CsAgSe (P63/mmc) by PBE -> formation enthalpy -0.70 eV per atom
Fe5Rh3O12 (P1) by r²SCAN -> formation enthalpy -1.35 eV per atom
Sn3IrI3 (I4132) by r²SCAN -> formation enthalpy -0.24 eV per atom
Ti3GaB2 (Pmmm) by PBE -> formation enthalpy -0.69 eV per atom
CaNi3Pd2 (P6/mmm) by r²SCAN -> formation enthalpy -0.21 eV per atom
La6Y3Ni (Cmcm) by PBE -> formation enthalpy -0.07 eV per atom
KSn (C2/c) by r²SCAN -> formation enthalpy -0.37 eV per atom
InTaF6 (Fm-3m) by HSE06 -> formation enthalpy -3.05 eV per atom
ordered BiI0.5Br0.5 (C2/m) by r2SCAN+D4 -> formation enthalpy -0.43 eV per atom
MnPd2As (I4/mmm) by r²SCAN -> formation enthalpy -0.36 eV per atom
LaAu3 (Cmcm) by r²SCAN -> formation enthalpy -0.77 eV per atom
Ba3BiN (Pm-3m) by r²SCAN -> formation enthalpy -0.98 eV per atom
SbOCl5 (P-1) by r2SCAN+D4 -> formation enthalpy -0.73 eV per atom
BeTe (Pnma) by r²SCAN -> formation enthalpy -0.31 eV per atom
Li3CrV2O6 (C2/m) by r2SCAN+U -> formation enthalpy -2.46 eV per atom
Rb2FeF4 (I4/mmm) by HSE06 -> formation enthalpy -2.76 eV per atom
Cs2PtIrO6 (P-3m1) by r²SCAN -> formation enthalpy -1.08 eV per atom
RbCeCu2F8 (I422) by r2SCAN+U -> formation enthalpy -2.91 eV per atom
RuCl2F2 (P21/c) by r2SCAN+rVV10 -> formation enthalpy -1.31 eV per atom
AgBiF7 (Imma) by r2SCAN+rVV10 -> formation enthalpy -1.77 eV per atom
CrSeBr (I41md) by PBE -> formation enthalpy -0.65 eV per atom
GdFe2Co4Si2 (P4/mmm) by r²SCAN -> formation enthalpy -0.44 eV per atom
TaO2Cl (Cmcm) by r2SCAN+rVV10 -> formation enthalpy -2.67 eV per atom
ordered LiBr0.25Cl0.75 (R-3) by PBE -> formation enthalpy -1.74 eV per atom